Computed values

| Compound | System | Method | Remark | κ_lat at 300 K with the defects modeled as pure mass disorder [W/m-K] |
|---|---|---|---|---|
| 4H-SiC | tantalum-for-carbon substitution, 4H polytype, C k site, charge state +1, Ta relaxed off-site, free-carrier scattering neglected, defect concentration 1×10²⁰ cm⁻³, directionally averaged | PBEsol (partly with r2SCAN force constants) + T-matrix and Boltzmann transport | the same calculation in r2SCAN missed its lab check on dopants that give free carriers; from a small supercell, whose images affect the defect strongly | 127 |